DFT results

Compound, System, Method, Remark, "Arrhenius activation energy Ea,f of the forward step, T = 250 °C [eV]", log10 of the first-order rate constant of the forward reaction in s⁻¹ at 250 °C, "log10 kr (reverse reaction, kr in s⁻¹) at 250 °C", Arrhenius-form activation energy for release of the gaseous product from the surface at 250 °C [eV], log10 k in s⁻¹ for the product desorption step at 250 °C
a-Al2O3 with an OH site density of 7.2 sites/nm², "reaction C5H9O2* + H* → tBuCOOH at a full inhibitor layer of pivalic acid (bound by tBuCOOH + OH* → C5H9O2* + H2O; 3.6 per nm²), 1.11 nm² cell", transition-state theory on rev-vdW-DF2//r2SCAN+rVV10, r2SCAN+rVV10 missed its lab check on layers' densities and losses; one patch of a glass that a learned potential made; the slab has a lower form, 0.78, 6.0, 9.2, 0.90, 9.5